We ran r2SCAN meta-GGA on cryolite-type sodium hexafluorogallate(011) surface and found that its ionization energy is 7.54 eV.